Calculations on o-HfO₂ (Pca21) with 12.5 cation % La filled layer by layer into adjacent cation planes stacked along [001] and compensating vacancies at 3.12% of the O positions (fully relaxed Hf₂₈La₄O₆₂ supercell) with DFT (r2SCAN) (remark: not checked against measurements; the polar phase is strongly distorted) yield a mean optical permittivity of 4.66.